First-principles data

amorphous HfO₂ surface with an OH density of 6.7 nm⁻², reaction O-[C8H11O2Si]* + HfCp(NMe2)3 → O-Hf(C5H5)(NMe2)2* + [C8H11O2Si]NMe2* (HfCp(NMe2)3 = (cyclopentadienyl)tris(dimethylamido)hafnium) at a full inhibitor layer of trimethoxy(phenyl)silane (bound by SiPh(OMe)3 + H* → SiC8H11O2* + CH4O; 2.5 per nm²), less one molecule per cell,, 1.19 nm² supercell
functional: r2SCAN+rVV10
remark: not checked against measurements; an unconfirmed saddle; one patch of a glass that a learned potential made; other bonds change too; the reference layer relaxed to a lower form
ΔE‡ relative to the separated reactants: 1.00 eV
reaction barrier from the adsorbed state: 2.10 eV

bare (0001) face of ruthenium, reaction [C5H14NSi]* + Ru(acac)3 → acac* + [C5H14NSi]Ru(acac)2* (Ru(acac)3 = tris(acetylacetonato)ruthenium) at a full inhibitor layer of (dimethylamino)trimethylsilane (bound by SiMe3(NMe2) → SiC5H14N* + ½ H2; 1.9 per nm²), 1.57 nm² supercell
functional: rev-vdW-DF2//r2SCAN+rVV10
remark: not checked against measurements; from a constrained structure, not a true saddle
ΔE‡ relative to the separated reactants: 3.20 eV
reaction barrier from the adsorbed state: 4.04 eV

bare TiN(100) slab, reaction [C6H6N]* + LaCp3 → C5H5* + [C6H6N]La(C5H5)2 (LaCp3 = tris(cyclopentadienyl)lanthanum) at a full inhibitor layer of aniline (bound by aniline → C6H6N* + ½ H2; 4.5 per nm²), 1.78 nm² supercell
functional: r2SCAN+rVV10
remark: not checked against measurements; an inhibitor lifts off the surface, over an unknown barrier; from a constrained structure, not a true saddle; its electronic state is in doubt
ΔE‡ relative to the separated reactants: 2.30 eV
reaction barrier from the adsorbed state: 3.12 eV

Si0.5Ge0.5(100), with OH on each dimer's Si and H on its Ge, on alternate sides of the row, reaction Ge-H* + MoO2Cl2 → Ge-(MoO2Cl2·H)*, 1.22 nm² cell
functional: rev-vdW-DF2//r2SCAN+rVV10
remark: r2SCAN+rVV10 missed its lab check on barriers; one random arrangement of the alloy
ΔE‡ relative to the separated reactants: -0.10 eV

bare W(110), reaction [C6H6N]* + Hf(MeCp)2Me2 → Me* + [C6H6N]Hf(MeCp)2Me* (Hf(MeCp)2Me2 = dimethylbis(methylcyclopentadienyl)hafnium) at a full inhibitor layer of aniline (bound by aniline → C6H6N* + ½ H2; 2.7 per nm²), 1.48 nm² cell
functional: rev-vdW-DF2//r2SCAN+rVV10
remark: not checked against measurements
ΔE‡ relative to the separated reactants: 0.41 eV
reaction barrier from the adsorbed state: 1.16 eV
reaction energy with the products still adsorbed, referenced to the separated reactants: -0.80 eV

amorphous InGaZnO₄ surface with an OH density of 6.9 nm⁻², reaction Ru(tmm)(CO)3 → Ru(tmm)(CO)2* + CO (Ru(tmm)(CO)3 = tricarbonyl(trimethylenemethane)ruthenium) at a full inhibitor layer of aniline (bound by aniline + OH* → C6H6N* + H2O; 4.3 per nm²), less one molecule per cell,, 1.16 nm² supercell
functional: r2SCAN+rVV10
remark: not checked against measurements; a higher saddle may lie on the way; one patch of a glass that a learned potential made; the slab has a lower form
ΔE‡ relative to the separated reactants: 2.38 eV
reaction barrier from the adsorbed state: 3.07 eV
E_TS(inhibited) − E_TS(uninhibited), each at its best site: 1.71 eV

dried non-crystalline SiO₂ featuring exposed, strained Si sites and free OH groups at an areal density of 1.4 nm⁻², reaction Ru(EtCp)2 → RuC14H17* + H* (Ru(EtCp)2 = bis(ethylcyclopentadienyl)ruthenium) at a full inhibitor layer of aniline (bound by aniline → C6H6N* + H*; 1.4 per nm²), less one molecule per cell,, 1.45 nm² supercell
functional: HSE06-D3(BJ)//r2SCAN+rVV10
remark: not checked against measurements; an unconfirmed saddle; one patch of a glass that a learned potential made; the slab has a lower form
ΔE‡ relative to the separated reactants: -0.44 eV

bare (111) face of copper, reaction Ru(EtCp)2 → C14H17Ru* + H* (by C-H scission; Ru(EtCp)2 = bis(ethylcyclopentadienyl)ruthenium) at a full inhibitor layer of octylphosphonic acid (bound by OctPO3H2 → PC8H18O3* + ½ H2; 5.4 per nm²), less one molecule per cell,, 1.48 nm² supercell
functional: optB88-vdW//r2SCAN+rVV10
remark: not checked against measurements; from a constrained structure, not a true saddle; the inhibitors move aside, over an unknown barrier; the reference layer relaxed to a lower form
ΔE‡ relative to the separated reactants: 3.13 eV
reaction barrier from the adsorbed state: 3.78 eV
E_TS(inhibited) − E_TS(uninhibited), each at its best site: 2.95 eV

H/Si(110) (1 H on each first-layer Si), reaction Si-H* + Hf(NEtMe)4 → Si-NEtMe* + HfH(NEtMe)3 (Hf(NEtMe)4 = tetrakis(ethylmethylamido)hafnium), 1.25 nm² supercell
functional: rev-vdW-DF2//r2SCAN+rVV10
remark: r2SCAN+rVV10 missed its lab check on barriers; from a constrained structure, not a true saddle
ΔE‡ relative to the separated reactants: 0.74 eV

native cobalt oxide, modelled as wurtzite CoO(0001) with 5.7 bridging OH/nm², reaction O-H* + Ru(tmm)(CO)3 → O-Ru(CO)3(tmm·H)* (Ru(tmm)(CO)3 = tricarbonyl(trimethylenemethane)ruthenium) at a full inhibitor layer of (dimethylamino)trimethylsilane (bound by SiMe3(NMe2) + H* → SiC3H9* + C2H7N; 2.8 per nm²), less one molecule per cell,, 1.40 nm² supercell
functional: r2SCAN+rVV10
remark: not checked against measurements
ΔE‡ relative to the separated reactants: 0.53 eV
reaction barrier from the adsorbed state: 1.36 eV
E_TS(inhibited) − E_TS(uninhibited), each at its best site: 0.33 eV
reaction energy with the products still adsorbed, referenced to the separated reactants: -0.27 eV

amorphous MoO3 with 4.1 OH per nm² (a model of molybdenum's native oxide), reaction O-H* + MoO2Cl2 → O-MoO2Cl* + HCl at a full inhibitor layer of ethanol (bound by EtOH + OH* → C2H5O* + H2O; 3.4 per nm²), less one molecule per cell,, 1.46 nm² cell
functional: optB88-vdW//r2SCAN+rVV10
remark: not checked against measurements; from a constrained structure, not a true saddle; one patch of a glass that a learned potential made
ΔE‡ relative to the separated reactants: -0.23 eV
reaction barrier from the adsorbed state: 0.74 eV
E_TS(inhibited) − E_TS(uninhibited), each at its best site: -0.23 eV

pristine cubic TaN(100), distorted, reaction HfCp(OMe)3 → C8H13HfO3* + H* (by C-H scission, with the H going to the surface's N; HfCp(OMe)3 = (cyclopentadienyl)trimethoxohafnium), 1.54 nm² supercell
functional: RPBE//r2SCAN+rVV10
remark: r2SCAN+rVV10 missed its lab check on barriers; a structure isn't fully relaxed; its electronic state is in doubt; the ideal slab's distortion is peculiar to this cell
ΔE‡ relative to the separated reactants: 0.43 eV

bare Rh(111), reaction MoOCl4 → MoCl4* + O*, 0.99 nm² cell
functional: r2SCAN+rVV10
remark: this method missed its lab check on barriers; a lower path may exist; r2SCAN+rVV10's magnetism here may be an artefact
ΔE‡ relative to the separated reactants: -3.21 eV

amorphous Al2O3 with 7.2 OH per nm², reaction O-[C6H12BO2]* + MoCl5 → O-MoCl4* + [C6H12BO2]Cl at a full inhibitor layer of pinacolborane (bound by HBpin + H* → BC6H12O2* + H2; 2.7 per nm²), less one molecule per cell,, 1.11 nm² cell
functional: HSE06-D3(BJ)//r2SCAN+rVV10
remark: not checked against measurements; an unconfirmed saddle; one patch of a glass that a learned potential made; the slab has a lower form
ΔE‡ relative to the separated reactants: -0.47 eV
reaction barrier from the adsorbed state: 1.00 eV

clean CoSi₂(111) terminated by a Si-Co-Si trilayer, reaction Hf(NMe2)4 → C8H23HfN4* + H* (by C-H scission; Hf(NMe2)4 = tetrakis(dimethylamido)hafnium) at a full inhibitor layer of butanethiol (bound by BuSH → C4H9S* + H*; 3.6 per nm²), less one molecule per cell,, 1.10 nm² supercell
functional: rev-vdW-DF2//r2SCAN+rVV10
remark: not checked against measurements
ΔE‡ relative to the separated reactants: 0.45 eV
reaction barrier from the adsorbed state: 1.45 eV
E_TS(inhibited) − E_TS(uninhibited), each at its best site: 2.37 eV